formula, symmetry, system, functional, remark, magnetization M [μB per atom]
Co2NiCu2, R3m, -, LAK, -, 0.86
NiPt3Pd2Au2, Fmm2, +1.5% biaxial strain in the (010) plane, DFT-PBE, -, 0.22
ReSSe, P3m1, constrained to the WSSe lattice, r²SCAN+rVV10, -, 0.23
GdZnPO, R-3m, "+1% strain along [1-100], no Poisson relaxation", DFT-PBEsol, -, 1.75
lithium hexafluoromanganate(IV) (Li2MnF6), P-3m1, -, DFT-r2SCAN, -, 0.33
Fe13Mn3, P4/mmm, under biaxial strain of -0.75% in the (001) plane, DFT-PBEsol, -, 1.87
ferrous iodide (FeI2), -, two-dimensional crystal, DFT-r2SCAN, -, 1.33
FeCoPd2, Fm-3m, -, DFT-PBE, -, 1.42
Mn3IrC, P-4m2, constrained to the Mn3IrN lattice, DFT-r2SCAN, -, 0.00
CoPd5I2, -, two-dimensional crystal, DFT-PBE, -, 0.48
NiBi2SnO6, R3, -, PBE+U, -, 0.20
TiBiFe2O6, R3, "-2.25% strain along [0001], no Poisson relaxation", DFT-PBEsol, not the ground state, 0.90
Sr2NiTeO6, I4/m, +1% uniaxial strain parallel to [001], r²SCAN+rVV10, not the ground state, 0.20
Sr2TiRuO6, I4/m, -, LAK, -, 0.20
Ce2CoO4, I4/mmm, -, DFT-PBE, -, 0.41
CrMnPGe, Cm, -, LAK, doubtful, 0.00
K3NaCrCl6, R-3m, -, DFT-PBEsol, -, 0.36
SrBiFeMnO6, R3, -, HSEsol, -, 0.80
AuBe5-type ZrNi5, F-43m, -0.8% biaxial strain in the (111) plane, DFT-PBE, doubtful, 0.09
FeCoNi2, F-43m, -, TPSS, -, 1.41
vanadium trioxide (V2O3), Pnma, -, TPSS, -, 0.65
Zr4CoAs, P4/mcc, -, DFT-PBE, -, 0.00
ScVZn2, P4/mmm, shear strain of +2.4% between the [100] and [001] directions, DFT-PBEsol, -, 0.39
Fe2PCl, -, two-dimensional crystal, DFT-PBE, -, 1.20